TaWPd₆ [No. 25]; r²SCAN; real part of the dielectric function at 633 nm: 7.3; imaginary part of the relative permittivity at 633 nm: 30
MnFeNiAl [No. 216]; r²SCAN; real part of the dielectric function at 633 nm: 3.5; imaginary part of the relative permittivity at 633 nm: 24
Sc₆P₅ [No. 12]; r²SCAN; real part of the dielectric function at 633 nm: 12; imaginary part of the relative permittivity at 633 nm: 13
Ta₅Cr₄Mn [No. 123]; r²SCAN; real part of the dielectric function at 633 nm: 9.3; imaginary part of the relative permittivity at 633 nm: 23
W₂Mo₅ [No. 12]; r²SCAN; real part of the dielectric function at 633 nm: 4.2; imaginary part of the relative permittivity at 633 nm: 30
MgAuZn₂ [No. 63]; r²SCAN; real part of the dielectric function at 633 nm: -20; imaginary part of the relative permittivity at 633 nm: 18
HfTiInC [No. 186]; r²SCAN; real part of the dielectric function at 633 nm: 6.3; imaginary part of the relative permittivity at 633 nm: 20
YbPtGa [No. 62]; r²SCAN; real part of the dielectric function at 633 nm: -5.0; imaginary part of the relative permittivity at 633 nm: 11
La₄Ge₂C [No. 64]; r²SCAN; real part of the dielectric function at 633 nm: 7.2; imaginary part of the relative permittivity at 633 nm: 14
CaAgZn₂Al₂ [No. 164]; r²SCAN; real part of the dielectric function at 633 nm: -6.8; imaginary part of the relative permittivity at 633 nm: 28
BaMgIn₂Sn [No. 44]; r²SCAN; real part of the dielectric function at 633 nm: 6.2; imaginary part of the relative permittivity at 633 nm: 25
CaMg₄Ag₅ [No. 123]; r²SCAN; real part of the dielectric function at 633 nm: -17; imaginary part of the relative permittivity at 633 nm: 13